Relaxed structures from a DFT study of interstitial O at the Si core of the Frank partial of vacancy type in SiC (P63mc)

They can include metastable forms and reference structures, such as a clean host or a free molecule. Learned potentials proposed many of the starting structures, and made any amorphous part.

The defect in the perfect supercell (C384OSi384, charge -2), relaxed in r2SCAN:
769
Lattice="15.992 -20.1532 0 15.992 20.1532 0 0 0 12.3107" pbc="T T T"
Si 17.766 -17.633 -0.001
C 10.661 -13.227 0
C 15.992 -13.222 -0.001
C 21.324 -13.225 -0.001
Si 14.215 -12.595 0
Si 19.546 -12.597 0
C 8.885 -10.704 0
C 14.215 -10.699 0
C 19.546 -10.7 0
Si 10.66 -10.077 0
Si 15.992 -10.078 0
Si 21.323 -10.078 0
C 10.662 -8.19 0
C 15.992 -8.188 0
C 21.322 -8.189 0
Si 7.107 -7.558 -0.001
Si 12.437 -7.558 0
Si 17.769 -7.558 0
Si 23.1 -7.558 0
C 12.441 -5.664 0
C 17.769 -5.664 0
C 23.098 -5.664 0
Si 5.332 -5.038 0.004
Si 10.661 -5.039 0
Si 15.992 -5.04 0
Si 21.323 -5.04 0
C 10.667 -3.151 -0.001
C 15.993 -3.152 0
C 21.32 -3.152 0
Si 8.884 -2.521 0.002
Si 14.216 -2.521 0
Si 19.546 -2.521 0
C 14.217 -0.626 0
C 19.544 -0.627 0
C 24.871 -0.626 -0.001
Si 5.327 -0.009 0.003
Si 10.662 -0.003 -0.001
Si 15.992 -0.003 0
Si 21.322 -0.003 0
Si 26.653 -0.003 -0.001
C 5.333 1.889 0
C 10.665 1.887 -0.001
C 15.993 1.885 0
C 21.322 1.885 0
C 26.65 1.888 -0.001
Si 7.106 2.516 0.001
Si 12.439 2.517 -0.001
Si 17.769 2.516 0
Si 23.1 2.516 0
Si 28.432 2.516 0
C 7.109 4.415 0
C 12.44 4.411 -0.001
C 17.769 4.409 0
C 23.099 4.411 0
C 28.429 4.416 -0.001
Si 5.33 5.036 0
Si 10.662 5.036 -0.001
Si 15.992 5.035 0
Si 21.323 5.035 0
Si 26.654 5.036 0
C 10.662 6.924 -0.001
C 15.992 6.92 0
C 21.323 6.921 -0.001
Si 8.885 7.557 -0.001
Si 14.215 7.554 0
Si 19.546 7.555 0
Si 24.876 7.556 0
C 14.214 9.444 -0.001
C 19.547 9.445 0
C 8.884 9.451 -0.001
Si 10.662 10.075 0
C 10.659 11.962 -0.001
Si 12.439 12.595 -0.001
Si 15.995 15.129 0.006
C 15.998 17.006 0.015
Si 14.234 17.63 0.006
C 2.744 -3.25 1.411
Si 15.105 -17.632 1.537
C 15.101 -15.732 1.538
Si 13.327 -15.116 1.539
Si 18.657 -15.117 1.539
C 13.325 -13.225 1.539
C 18.658 -13.223 1.539
Si 11.55 -12.596 1.539
Si 16.881 -12.596 1.539
C 11.549 -10.701 1.539
C 16.881 -10.699 1.539
C 22.211 -10.7 1.538
Si 7.995 -10.078 1.538
Si 13.326 -10.078 1.539
Si 18.658 -10.078 1.539
C 7.998 -8.193 1.538
C 13.327 -8.189 1.539
C 18.657 -8.188 1.539
C 23.987 -8.189 1.539
Si 9.771 -7.557 1.539
Si 15.103 -7.558 1.539
Si 20.435 -7.559 1.539
Si 25.767 -7.558 1.539
C 9.776 -5.664 1.538
C 15.105 -5.663 1.539
C 20.434 -5.664 1.539
C 25.762 -5.664 1.538
Si 7.993 -5.037 1.54
Si 13.327 -5.04 1.539
Si 18.658 -5.041 1.539
Si 23.989 -5.04 1.539
C 13.33 -3.152 1.539
C 18.657 -3.152 1.539
C 23.983 -3.152 1.538
C 29.286 -3.152 1.522
C 8.001 -3.15 1.538
Si 11.55 -2.521 1.539
Si 16.881 -2.521 1.539
Si 22.21 -2.521 1.538
Si 27.533 -2.522 1.53
C 0.851 -0.563 1.477
C 6.234 -0.62 1.535
C 11.554 -0.626 1.538
C 16.881 -0.627 1.539
C 22.208 -0.626 1.539
C 27.534 -0.625 1.537
Si 2.662 -0.005 1.544
Si 7.998 -0.004 1.536
Si 13.326 -0.003 1.539
Si 18.657 -0.003 1.539
Si 23.988 -0.003 1.539
Si 29.323 -0.009 1.54
C 2.668 1.901 1.534
C 8.003 1.89 1.538
C 13.329 1.886 1.538
C 18.657 1.885 1.539
C 23.986 1.886 1.539
C 29.316 1.889 1.538
Si 4.443 2.52 1.54
Si 9.774 2.517 1.538
Si 15.104 2.516 1.539
Si 20.435 2.516 1.539
Si 25.767 2.516 1.539
C 4.445 4.421 1.538
C 9.776 4.414 1.538
C 15.104 4.41 1.538
C 20.434 4.41 1.539
C 25.764 4.412 1.539
Si 7.998 5.039 1.538
Si 13.327 5.035 1.539
Si 18.658 5.035 1.539
Si 23.989 5.035 1.539
C 7.998 6.928 1.537
C 13.326 6.922 1.539
C 18.657 6.92 1.538
C 23.988 6.923 1.539
Si 6.219 7.557 1.538
Si 11.55 7.555 1.538
Si 16.881 7.555 1.539
Si 22.212 7.554 1.538
C 11.548 9.447 1.539
C 16.881 9.444 1.538
C 22.213 9.444 1.537
Si 7.997 10.075 1.538
Si 13.326 10.073 1.539
Si 18.657 10.075 1.539
C 13.322 11.955 1.538
C 18.659 11.955 1.538
Si 15.103 12.588 1.532
Si 20.44 12.588 1.54
C 15.093 14.463 1.525
C 20.452 14.462 1.538
Si 13.33 15.115 1.534
Si 18.671 15.094 1.515
Si 6.205 -2.523 1.552
Si 16.941 17.648 1.646
C 15.985 -18.252 3.078
Si 17.769 -17.638 3.078
C 17.768 -15.734 3.078
Si 15.992 -15.117 3.078
C 10.661 -13.228 3.078
C 15.992 -13.223 3.078
C 21.324 -13.224 3.078
Si 14.215 -12.596 3.078
Si 19.546 -12.596 3.078
C 8.885 -10.704 3.077
C 14.215 -10.7 3.078
C 19.546 -10.699 3.078
Si 10.66 -10.077 3.077
Si 15.992 -10.078 3.078
Si 21.323 -10.078 3.078
C 10.662 -8.19 3.077
C 15.992 -8.188 3.078
C 21.323 -8.189 3.078
Si 7.105 -7.556 3.077
Si 12.437 -7.558 3.077
Si 17.769 -7.559 3.078
Si 23.101 -7.558 3.078
C 7.111 -5.667 3.077
C 12.44 -5.664 3.077
C 17.769 -5.663 3.078
C 23.098 -5.664 3.078
Si 5.323 -5.024 3.077
Si 10.66 -5.039 3.077
Si 15.992 -5.04 3.078
Si 21.323 -5.04 3.078
Si 26.657 -5.038 3.078
C 10.666 -3.151 3.077
C 15.993 -3.152 3.077
C 21.32 -3.152 3.078
C 26.644 -3.151 3.078
C 5.32 -3.147 3.077
Si 3.428 -2.506 3.078
Si 8.881 -2.522 3.077
Si 14.215 -2.521 3.077
Si 19.546 -2.521 3.078
Si 24.875 -2.521 3.078
O 1.775 -2.029 3.078
C 3.627 -0.565 3.078
C 8.89 -0.625 3.077
C 14.217 -0.626 3.077
C 19.545 -0.627 3.078
C 24.872 -0.626 3.078
C 30.195 -0.634 3.078
Si 0.006 -0.005 3.078
Si 5.357 0.024 3.077
Si 10.661 -0.003 3.077
Si 15.992 -0.003 3.077
Si 21.323 -0.003 3.078
Si 26.654 -0.005 3.078
C 5.352 1.916 3.078
C 10.665 1.887 3.077
C 15.993 1.885 3.078
C 21.322 1.885 3.078
C 26.651 1.887 3.078
Si 7.115 2.529 3.078
Si 12.438 2.517 3.077
Si 17.769 2.516 3.078
Si 23.101 2.516 3.078
Si 28.434 2.515 3.078
C 7.116 4.424 3.078
C 12.44 4.411 3.077
C 17.769 4.409 3.078
C 23.099 4.411 3.078
C 28.429 4.415 3.078
Si 5.332 5.037 3.078
Si 10.662 5.036 3.078
Si 15.992 5.035 3.078
Si 21.323 5.035 3.078
Si 26.655 5.035 3.078
C 10.662 6.924 3.078
C 15.992 6.92 3.078
C 21.323 6.921 3.078
Si 8.885 7.557 3.078
Si 14.215 7.555 3.078
Si 19.546 7.554 3.078
Si 24.877 7.556 3.078
C 14.214 9.446 3.078
C 19.547 9.444 3.077
C 8.884 9.451 3.078
Si 10.662 10.075 3.078
Si 15.993 10.075 3.078
Si 21.324 10.07 3.077
C 21.328 11.947 3.077
C 10.66 11.962 3.078
C 15.99 11.955 3.078
Si 12.441 12.595 3.078
Si 17.769 12.603 3.078
C 12.436 14.488 3.078
C 17.768 14.488 3.078
Si 15.963 15.094 3.078
C 15.837 16.904 3.078
Si 14.175 17.606 3.078
Si 16.941 17.648 4.509
Si 15.105 -17.632 4.618
C 15.101 -15.732 4.617
Si 13.327 -15.116 4.617
Si 18.657 -15.117 4.616
C 13.325 -13.225 4.616
C 18.658 -13.223 4.616
Si 11.55 -12.596 4.616
Si 16.881 -12.596 4.616
C 11.549 -10.701 4.616
C 16.881 -10.699 4.616
C 22.211 -10.7 4.617
Si 7.995 -10.078 4.616
Si 13.326 -10.078 4.616
Si 18.658 -10.078 4.616
C 7.998 -8.193 4.616
C 13.327 -8.189 4.616
C 18.657 -8.188 4.616
C 23.987 -8.189 4.617
Si 9.771 -7.557 4.616
Si 15.103 -7.558 4.616
Si 20.435 -7.559 4.616
Si 25.767 -7.558 4.616
C 9.776 -5.664 4.617
C 15.105 -5.663 4.616
C 20.434 -5.664 4.616
C 25.762 -5.664 4.617
Si 7.993 -5.037 4.614
Si 13.327 -5.04 4.616
Si 18.658 -5.041 4.616
Si 23.989 -5.04 4.617
C 13.33 -3.152 4.616
C 18.657 -3.152 4.616
C 23.983 -3.152 4.617
C 29.286 -3.152 4.633
C 8.001 -3.15 4.617
Si 6.205 -2.523 4.602
Si 11.55 -2.521 4.616
Si 16.881 -2.521 4.616
Si 22.21 -2.521 4.617
Si 27.533 -2.522 4.625
C 6.234 -0.62 4.62
C 11.554 -0.626 4.616
C 16.881 -0.627 4.616
C 22.208 -0.626 4.616
C 27.534 -0.625 4.618
Si 2.662 -0.005 4.611
Si 7.998 -0.004 4.619
Si 13.326 -0.003 4.616
Si 18.657 -0.003 4.616
Si 23.988 -0.003 4.616
Si 29.323 -0.009 4.615
C 2.668 1.901 4.621
C 8.003 1.89 4.617
C 13.329 1.886 4.616
C 18.657 1.885 4.616
C 23.986 1.886 4.616
C 29.316 1.889 4.617
Si 4.443 2.52 4.615
Si 9.774 2.517 4.617
Si 15.104 2.516 4.616
Si 20.435 2.516 4.616
Si 25.767 2.516 4.616
C 4.445 4.421 4.617
C 9.776 4.414 4.617
C 15.104 4.41 4.616
C 20.434 4.41 4.616
C 25.764 4.412 4.616
Si 7.998 5.039 4.617
Si 13.327 5.035 4.616
Si 18.658 5.035 4.616
Si 23.989 5.035 4.616
C 7.998 6.928 4.618
C 13.326 6.922 4.616
C 18.657 6.92 4.616
C 23.988 6.923 4.616
Si 6.219 7.557 4.617
Si 11.55 7.555 4.616
Si 16.881 7.555 4.616
Si 22.212 7.554 4.617
C 11.548 9.447 4.616
C 16.881 9.444 4.617
C 22.213 9.444 4.617
Si 7.997 10.075 4.617
Si 13.326 10.073 4.616
Si 18.657 10.075 4.616
C 13.322 11.955 4.617
C 18.659 11.955 4.617
Si 15.103 12.588 4.623
Si 20.44 12.588 4.615
C 15.093 14.463 4.63
C 20.452 14.462 4.617
Si 13.33 15.115 4.621
Si 18.671 15.094 4.64
C 2.744 -3.25 4.744
C 0.851 -0.563 4.678
Si 15.995 15.129 6.149
C 15.998 17.006 6.141
Si 14.234 17.63 6.15
Si 15.979 -20.129 6.178
C 15.98 -18.235 6.171
Si 17.766 -17.633 6.156
C 17.768 -15.731 6.157
Si 15.99 -15.115 6.157
C 10.661 -13.227 6.155
C 15.992 -13.222 6.156
C 21.324 -13.225 6.156
Si 14.215 -12.595 6.155
Si 19.546 -12.597 6.155
C 8.885 -10.704 6.155
C 14.215 -10.699 6.155
C 19.546 -10.7 6.155
Si 10.66 -10.077 6.155
Si 15.992 -10.078 6.155
Si 21.323 -10.078 6.155
C 10.662 -8.19 6.155
C 15.992 -8.188 6.155
C 21.322 -8.189 6.155
Si 7.107 -7.558 6.155
Si 12.437 -7.558 6.155
Si 17.769 -7.558 6.155
Si 23.1 -7.558 6.155
C 7.115 -5.667 6.157
C 12.441 -5.664 6.155
C 17.769 -5.663 6.155
C 23.098 -5.664 6.155
Si 5.332 -5.038 6.151
Si 10.661 -5.039 6.154
Si 15.992 -5.04 6.155
Si 21.323 -5.04 6.155
Si 26.654 -5.039 6.157
C 5.363 -3.152 6.17
C 10.667 -3.151 6.155
C 15.993 -3.152 6.155
C 21.32 -3.152 6.155
C 26.639 -3.152 6.161
Si 3.573 -2.547 6.185
Si 8.884 -2.521 6.153
Si 14.216 -2.521 6.155
Si 19.546 -2.521 6.155
Si 24.873 -2.521 6.158
C 3.56 -0.634 6.161
C 8.893 -0.625 6.157
C 14.217 -0.626 6.155
C 19.544 -0.627 6.155
C 24.871 -0.626 6.156
C 30.195 -0.62 6.163
Si 5.328 -0.009 6.152
Si 10.662 -0.003 6.156
Si 15.992 -0.003 6.155
Si 21.322 -0.003 6.155
Si 26.653 -0.003 6.156
C 5.333 1.889 6.155
C 10.665 1.887 6.156
C 15.993 1.885 6.155
C 21.322 1.885 6.155
C 26.65 1.888 6.156
Si 7.106 2.516 6.154
Si 12.439 2.517 6.155
Si 17.769 2.516 6.155
Si 23.1 2.516 6.155
Si 28.432 2.516 6.155
C 7.109 4.415 6.155
C 12.44 4.411 6.155
C 17.769 4.409 6.155
C 23.099 4.411 6.155
C 28.429 4.416 6.156
Si 5.33 5.036 6.155
Si 10.662 5.036 6.156
Si 15.992 5.035 6.155
Si 21.323 5.035 6.155
Si 26.654 5.036 6.155
C 10.662 6.924 6.156
C 15.992 6.92 6.155
C 21.323 6.921 6.155
Si 8.885 7.557 6.156
Si 14.215 7.554 6.155
Si 19.546 7.555 6.155
Si 24.876 7.556 6.155
C 14.214 9.444 6.155
C 19.547 9.445 6.155
C 8.884 9.451 6.156
Si 10.662 10.075 6.155
Si 15.992 10.07 6.156
Si 21.323 10.073 6.156
C 15.99 11.947 6.159
C 10.659 11.962 6.156
C 21.326 11.954 6.158
Si 12.439 12.595 6.156
Si 17.765 12.588 6.16
C 12.432 14.486 6.158
C 17.761 14.462 6.168
Si 15.099 -17.623 7.7
C 15.098 -15.726 7.699
Si 13.324 -15.113 7.695
Si 18.656 -15.117 7.694
C 13.324 -13.223 7.694
C 18.658 -13.224 7.695
Si 11.549 -12.595 7.694
Si 16.881 -12.594 7.694
C 11.549 -10.7 7.694
C 16.881 -10.698 7.694
C 22.211 -10.701 7.694
Si 7.995 -10.078 7.694
Si 13.326 -10.077 7.694
Si 18.658 -10.078 7.694
C 7.998 -8.192 7.695
C 13.328 -8.188 7.694
C 18.657 -8.188 7.694
C 23.987 -8.19 7.694
Si 9.772 -7.558 7.694
Si 15.103 -7.558 7.694
Si 20.434 -7.558 7.694
Si 25.766 -7.558 7.694
C 9.778 -5.665 7.695
C 15.105 -5.663 7.694
C 20.433 -5.664 7.694
C 25.761 -5.665 7.695
Si 7.997 -5.039 7.694
Si 13.328 -5.04 7.694
Si 18.658 -5.041 7.694
Si 23.988 -5.04 7.695
C 2.666 -3.152 7.715
C 8.012 -3.151 7.699
C 13.331 -3.152 7.693
C 18.657 -3.152 7.694
C 23.981 -3.152 7.696
C 29.315 -3.15 7.694
Si 6.231 -2.522 7.697
Si 11.553 -2.521 7.693
Si 16.881 -2.521 7.694
Si 22.209 -2.521 7.695
Si 27.544 -2.522 7.694
C 0.885 -0.619 7.701
C 6.227 -0.624 7.696
C 11.555 -0.626 7.694
C 16.881 -0.627 7.694
C 22.207 -0.626 7.694
C 27.533 -0.625 7.696
Si 2.665 -0.009 7.69
Si 7.996 -0.004 7.694
Si 13.328 -0.003 7.694
Si 18.657 -0.003 7.694
Si 23.986 -0.003 7.694
Si 29.316 -0.004 7.695
C 2.664 1.89 7.694
C 7.999 1.888 7.694
C 13.329 1.885 7.694
C 18.657 1.885 7.694
C 23.985 1.886 7.694
C 29.313 1.892 7.697
Si 4.44 2.514 7.692
Si 9.772 2.517 7.694
Si 15.104 2.516 7.694
Si 20.435 2.516 7.694
Si 25.765 2.517 7.694
C 4.442 4.415 7.694
C 9.774 4.413 7.694
C 15.104 4.41 7.694
C 20.434 4.409 7.694
C 25.763 4.413 7.694
Si 7.995 5.035 7.694
Si 13.327 5.035 7.694
Si 18.658 5.035 7.694
Si 23.988 5.035 7.694
C 7.997 6.926 7.694
C 13.327 6.922 7.694
C 18.658 6.92 7.694
C 23.988 6.923 7.694
Si 6.219 7.556 7.694
Si 11.55 7.556 7.694
Si 16.881 7.554 7.695
Si 22.211 7.555 7.694
C 11.55 9.449 7.694
C 16.881 9.443 7.695
C 22.213 9.446 7.695
Si 7.996 10.075 7.694
Si 13.328 10.075 7.694
Si 18.659 10.073 7.695
C 13.326 11.96 7.695
C 18.659 11.953 7.697
Si 15.106 12.598 7.693
Si 20.433 12.596 7.693
C 15.102 14.486 7.694
C 20.436 14.488 7.693
Si 13.331 15.117 7.694
Si 18.651 15.116 7.693
Si 16.875 17.63 7.676
C 15.987 -18.258 9.233
Si 17.767 -17.638 9.233
C 17.767 -15.735 9.233
Si 15.991 -15.11 9.233
C 10.66 -13.227 9.233
C 15.993 -13.22 9.233
C 21.323 -13.226 9.233
Si 14.215 -12.594 9.233
Si 19.546 -12.596 9.233
C 8.885 -10.703 9.233
C 14.215 -10.699 9.233
C 19.546 -10.699 9.233
Si 10.66 -10.077 9.233
Si 15.992 -10.077 9.233
Si 21.323 -10.078 9.233
C 10.663 -8.19 9.233
C 15.992 -8.188 9.233
C 21.322 -8.189 9.233
Si 7.106 -7.557 9.233
Si 12.438 -7.558 9.233
Si 17.769 -7.558 9.233
Si 23.1 -7.558 9.233
C 7.111 -5.664 9.233
C 12.442 -5.664 9.233
C 17.769 -5.663 9.233
C 23.096 -5.664 9.233
Si 5.328 -5.036 9.233
Si 10.663 -5.04 9.233
Si 15.993 -5.04 9.233
Si 21.322 -5.04 9.233
Si 26.655 -5.039 9.233
C 10.672 -3.152 9.233
C 15.994 -3.152 9.233
C 21.318 -3.152 9.233
C 26.648 -3.152 9.233
C 5.339 -3.149 9.233
Si 3.548 -2.522 9.233
Si 8.894 -2.521 9.233
Si 14.216 -2.521 9.233
Si 19.545 -2.521 9.233
Si 24.876 -2.521 9.233
C 3.556 -0.623 9.233
C 8.892 -0.625 9.233
C 14.218 -0.627 9.233
C 19.544 -0.627 9.233
C 24.87 -0.626 9.233
C 30.202 -0.624 9.233
Si 0.003 -0.005 9.233
Si 5.33 -0.006 9.233
Si 10.663 -0.003 9.233
Si 15.992 -0.003 9.233
Si 21.322 -0.003 9.233
Si 26.651 -0.004 9.233
C 5.332 1.888 9.233
C 10.665 1.887 9.233
C 15.993 1.885 9.233
C 21.322 1.885 9.233
C 26.648 1.888 9.233
Si 7.105 2.515 9.233
Si 12.438 2.517 9.233
Si 17.769 2.516 9.233
Si 23.1 2.517 9.233
Si 28.428 2.518 9.233
C 7.108 4.414 9.233
C 12.439 4.411 9.233
C 17.769 4.409 9.233
C 23.099 4.411 9.233
C 28.426 4.417 9.233
Si 5.329 5.034 9.233
Si 10.661 5.035 9.233
Si 15.992 5.035 9.233
Si 21.323 5.035 9.233
Si 26.652 5.037 9.233
C 10.662 6.924 9.233
C 15.992 6.92 9.233
C 21.323 6.92 9.233
Si 8.885 7.556 9.233
Si 14.216 7.555 9.233
Si 19.547 7.554 9.233
Si 24.876 7.556 9.233
C 14.215 9.447 9.233
C 19.548 9.443 9.233
C 8.885 9.451 9.233
Si 10.662 10.075 9.233
Si 15.993 10.075 9.233
Si 21.323 10.075 9.233
C 10.66 11.962 9.233
C 15.992 11.958 9.233
C 21.324 11.961 9.233
Si 12.441 12.597 9.233
Si 17.769 12.595 9.233
C 12.435 14.488 9.233
C 17.768 14.483 9.233
Si 15.991 15.119 9.233
C 15.992 17.005 9.233
Si 14.219 17.63 9.233
Si 15.099 -17.623 10.766
C 15.098 -15.726 10.767
Si 13.324 -15.113 10.771
Si 18.656 -15.117 10.771
C 13.324 -13.223 10.771
C 18.658 -13.224 10.771
Si 11.549 -12.595 10.772
Si 16.881 -12.594 10.772
C 11.549 -10.7 10.772
C 16.881 -10.698 10.772
C 22.211 -10.701 10.771
Si 7.995 -10.078 10.771
Si 13.326 -10.077 10.772
Si 18.658 -10.078 10.772
C 7.998 -8.192 10.771
C 13.328 -8.188 10.772
C 18.657 -8.188 10.772
C 23.987 -8.19 10.771
Si 9.772 -7.558 10.771
Si 15.103 -7.558 10.772
Si 20.434 -7.558 10.772
Si 25.766 -7.558 10.771
C 9.778 -5.665 10.771
C 15.105 -5.663 10.772
C 20.433 -5.664 10.772
C 25.761 -5.665 10.771
Si 7.997 -5.039 10.771
Si 13.328 -5.04 10.772
Si 18.658 -5.041 10.772
Si 23.988 -5.04 10.771
C 2.666 -3.152 10.75
C 8.012 -3.151 10.767
C 13.331 -3.152 10.772
C 18.657 -3.152 10.772
C 23.981 -3.152 10.77
C 29.315 -3.15 10.772
Si 6.231 -2.522 10.769
Si 11.553 -2.521 10.772
Si 16.881 -2.521 10.772
Si 22.209 -2.521 10.771
Si 27.544 -2.522 10.771
C 0.885 -0.619 10.764
C 6.227 -0.624 10.77
C 11.555 -0.626 10.771
C 16.881 -0.627 10.772
C 22.207 -0.626 10.772
C 27.533 -0.625 10.77
Si 2.665 -0.009 10.776
Si 7.996 -0.004 10.771
Si 13.328 -0.003 10.771
Si 18.657 -0.003 10.772
Si 23.986 -0.003 10.772
Si 29.316 -0.004 10.771
C 2.664 1.89 10.771
C 7.999 1.888 10.771
C 13.329 1.885 10.771
C 18.657 1.885 10.772
C 23.985 1.886 10.772
C 29.313 1.892 10.769
Si 4.44 2.514 10.773
Si 9.772 2.517 10.771
Si 15.104 2.516 10.771
Si 20.435 2.516 10.772
Si 25.765 2.517 10.772
C 4.442 4.415 10.772
C 9.774 4.413 10.771
C 15.104 4.41 10.771
C 20.434 4.409 10.772
C 25.763 4.413 10.772
Si 7.995 5.035 10.772
Si 13.327 5.035 10.771
Si 18.658 5.035 10.772
Si 23.988 5.035 10.772
C 7.997 6.926 10.771
C 13.327 6.922 10.771
C 18.658 6.92 10.772
C 23.988 6.923 10.772
Si 6.219 7.556 10.771
Si 11.55 7.556 10.771
Si 16.881 7.554 10.771
Si 22.211 7.555 10.771
C 11.55 9.449 10.771
C 16.881 9.443 10.77
C 22.213 9.446 10.771
Si 7.996 10.075 10.771
Si 13.328 10.075 10.772
Si 18.659 10.073 10.771
C 13.326 11.96 10.771
C 18.659 11.953 10.769
Si 15.106 12.598 10.772
Si 20.433 12.596 10.773
C 15.102 14.486 10.772
C 20.436 14.488 10.772
Si 13.331 15.117 10.772
Si 18.651 15.116 10.773
Si 16.875 17.63 10.79
Si 15.979 -20.129 12.288
C 15.98 -18.236 12.294
C 17.768 -15.731 12.309
Si 15.99 -15.115 12.309
C 7.115 -5.667 12.308
Si 26.654 -5.039 12.309
C 5.363 -3.152 12.295
C 26.639 -3.152 12.305
Si 3.573 -2.547 12.281
Si 24.873 -2.521 12.308
C 3.56 -0.634 12.305
C 8.893 -0.625 12.308
C 30.195 -0.62 12.303
Si 15.992 10.07 12.309
Si 21.323 10.073 12.309
C 15.99 11.947 12.307
C 21.326 11.954 12.308
Si 17.765 12.588 12.306
C 12.432 14.486 12.308
C 17.761 14.462 12.298
